First-principles data

PET-OMAD-S (machine-learned potential) run on ZnIn3AsTe4 (space group P1) finished: E_f = -0.29 eV/atom
r2SCAN+rVV10 run on OsIn3 (space group P42/mnm) finished: E_f = -0.05 eV/atom
r2SCAN+D3(BJ) run on CH3PbNO (space group Pnma) finished: E_f = 0.01 eV/atom
DFT (LDA) run on Hf3Ru4Zn (space group R-3m) (remark: doubtful: it includes the strain energy of another functional's geometry) finished: E_f = -0.59 eV/atom
SevenNet-0 (machine-learned potential) run on Fe2AgS4 (space group Fd-3m) (remark: not the ground state) finished: E_f = -0.32 eV/atom
DFT (r2SCAN) run on Pb2HgTe3 (space group Immm) finished: E_f = -0.32 eV/atom
DFT (PBEsol) run on Hf2OsPdP2 (space group P-4m2) finished: E_f = -0.70 eV/atom
BLYP run on BaMgBiF (space group P4/nmm) (remark: doubtful: it includes the strain energy of another functional's geometry) finished: E_f = -1.97 eV/atom
SG4 run on Ba2AlSnP (space group P21/m) finished: E_f = -0.73 eV/atom
MACE-MPA-0 (machine-learned potential) run on Pt3Au (space group Pm-3m) finished: E_f = 0.07 eV/atom
MACE-MPA-0 (machine-learned potential) run on Ba2HfSe4 (space group I4/mmm) finished: E_f = -1.75 eV/atom
DFT (r2SCAN) run on Ti2AlSi2 (space group Immm) finished: E_f = -0.60 eV/atom
WC run on NaLa2O3H (space group Immm) finished: E_f = -2.42 eV/atom
DFT (PBEsol) run on Cr2ZrTi2CN4 (space group Imm2) finished: E_f = -1.19 eV/atom
PET-OMat-S (machine-learned potential) run on Hg2InAlCl4 (space group Cm) (remark: doubtful: it relaxed to a cell whose proportions differ from the given one's by over 8%) finished: E_f = -1.15 eV/atom
r2SCAN+D3(BJ) run on 1T-palladium disulfide (space group P-3m1) finished: E_f = -0.31 eV/atom; vs experiment: PdS2 (Pbca): formation enthalpy = -81.2 kJ/mol (298 K)
DFT (PBEsol) run on KU2S6 (space group Immm) finished: E_f = -1.23 eV/atom
r2SCAN+D3(BJ) run on hexagonal zinc indium sulfide (space group P-3m1) finished: E_f = -0.81 eV/atom
r2SCAN-L run on MgMnRh2 (space group Fm-3m) (remark: not the ground state) finished: E_f = -0.39 eV/atom
optPBE-vdW run on BaHfSe3 (space group P63/mmc) finished: E_f = -1.68 eV/atom
DFT (PBEsol) run on AgFeI4 (space group C2) finished: E_f = -0.36 eV/atom
hybrid DFT (HSE06) run on Ba6SnO8 (space group Fm-3m) finished: E_f = -2.47 eV/atom
DFT (LDA) run on C3H3IN2O3 (space group P21/m) (remark: doubtful: it includes the strain energy of another functional's geometry) finished: E_f = -0.26 eV/atom
MACE-MPA-0 (machine-learned potential) run on Nb8Fe (space group I4/mmm) finished: E_f = -0.01 eV/atom
DFT (PBEsol) run on Mg2SiGe2 (space group R3m) finished: E_f = 0.28 eV/atom
DFT (r2SCAN) run on Ga3AlN2As2 (space group Pm) finished: E_f = -0.42 eV/atom
PET-MAD-S 1.6 (machine-learned potential) run on PtSe (space group R-3m) (remark: doubtful: it includes the strain energy of another functional's geometry) finished: E_f = -0.33 eV/atom
rMS-RPBEl run on Mg4Hf4Cu3AgAu4 (space group P-43m) (remark: doubtful: it includes the strain energy of another functional's geometry) finished: E_f = -0.41 eV/atom
MS1 run on Ca3La6BC2Sn3 (space group C2/m) (remark: doubtful: it includes the strain energy of another functional's geometry) finished: E_f = -0.42 eV/atom
DFT (PBEsol) run on Pt3Fe4 (space group I4/mmm) finished: E_f = -0.07 eV/atom
OFR2 run on Mn6RuPd (space group Pm-3) (remark: not the ground state; doubtful: it includes the strain energy of another functional's geometry) finished: E_f = 0.33 eV/atom
DFT (LDA) run on rock-salt ZrS (space group Fm-3m) finished: E_f = -1.67 eV/atom